Calculated properties

When WCu4 [R-3m] (on the lattice of WPd4) is calculated with HSE, the computed band gap is 0.00 eV.
When Ca2Y4Au4ZnAgIn6 [Imm2] is calculated with r2SCAN+rVV10 (remark: doubtful: it includes the strain energy of another functional's geometry), the formation energy is -0.74 eV/atom.
When orthorhombic Ba2AuN [Cmcm] ((001) biaxial strain, ε = +2%) is calculated with GGA-PBEsol, the energy relative to the unstrained cell is 3.643 meV/atom and the mean in-plane stress, positive in tension is 1.281 GPa.
We ran GGA-PBEsol on HfZr4Zn5 [P4/mmm] (+0.8% uniaxial strain along [100]) and found that its volume is 17.8 Å³/atom.
When MoSe3 [Imma] is calculated with TPSS, the density of states within about 0.2 eV of the Fermi level is 0.700 states/eV per atom.
When L12-ordered AgCu3 is calculated with SevenNet-l3i5 (machine-learned potential), the longitudinal speed of sound in a polycrystal is 4.373 km/s, the transverse speed of sound in a polycrystal is 1.995 km/s and the elastic Debye temperature is 281.8 K.
We ran evGW@r2SCAN on trigonal CsHgScCl6 [P312] and found that its computed band gap is 6.28 eV.
We ran rVV10 on trigonal V3Te4Se2 [P3m1] and found that its volume is 25.3 Å³/atom.
When SrMgSb [I4/mmm] is calculated with LDA, the volume is 28.0 Å³/atom.
We ran PBEsol+DMFT on tetragonal Ba2RuPbS6 [P4/mmm] (at p = 2 GPa) and found that its largest lasting moment of a d shell in the paramagnet is 1.749 μB and its largest instantaneous moment of a d shell is 2.193 μB.
We ran HSE on CsScSSe [R3m] and found that its volume is 27.5 Å³/atom.
When rhombohedral BeZn6Se7 [R3m] is calculated with r²SCAN, the bulk modulus is 67 GPa.